Crystal & Symmetry & System & Theory & Remark & Principal component of the ¹⁹⁷Au HFC tensor with the smallest absolute value [MHz] & Middle-magnitude ¹⁹⁷Au hyperfine A-tensor eigenvalue [MHz] & Largest-magnitude principal value of the ¹⁹⁷Au hyperfine tensor [MHz] & Core-polarisation part of the ¹⁹⁷Au Fermi-contact coupling [MHz] \\
\hline
silicon & - & pair made of Au at a substitutional site and S at a substitutional site (AuSi–SSi), charge +1, spin 1, about C3v symmetry, nucleus: Au with 3 Si at 2.40 Å and 1 S at 2.71 Å, part of the defect and with the most spin & HSE06 & transition-metal guests' couplings missed their lab check; the ground state is unsure; the orbital term is left out, and may be large & -42.8 & -42.8 & -76.3 & -4.35 \\
IGZO & P2/m, #10 & Au-on-Ga substitution (AuGa), Ga and Zn ordered in rows, charge -1, spin 1/2, about Cs symmetry, nucleus: Au with 5 O at 2.07 to 2.35 Å, part of the defect and with the most spin & HSE06 & transition-metal guests' couplings missed their lab check; the orbital term is left out, and may be large & -29.1 & 33.3 & -49.3 & -90.5 \\